Calculated properties

Q: What does r2SCAN give for a Zn atom (bonded to 3 O; to 4 O without the defect; 2.94 Å from the defect) at interstitial H (charge +1; as a hydroxyl; nearest metals Ga at 2.4 Å, In at 2.7 Å, Zn at 2.9 Å, In at 2.9 Å and Zn at 3.2 Å) in InGaZnO₄ (amorphous, low density, 4.75 g/cm³) (remark: such values missed their lab check; a learned potential made the glass)?
A: The quadrupole coupling C_Q of ⁶⁷Zn is 48.5 MHz and the field-gradient asymmetry η is 0.46.